DFT results

| compound | symmetry | theory | formation energy [eV atom⁻¹] |
|---|---|---|---|
| Zr4C3 | C2/c | r²SCAN | -0.9 |